At the r2SCAN+rVV10 level, the reaction Zn-O + H2S → Zn-SH + H-O of one molecule with one Zn-O bond in InGaZnO₄ in the amorphous state (at one 2.06 Å bond picked as typical, with the attacked Zn bonded to 5 O, and the leaving O to 1 Ga, 1 Zn and 2 In at angles of 95°, 104° and 125° to the bond, before the molecule comes) (remark: a learned potential made the glass) shows a Bader charge on the attacked Zn atom of 1.34 e and a Bader charge of the leaving oxygen of -1.28 e.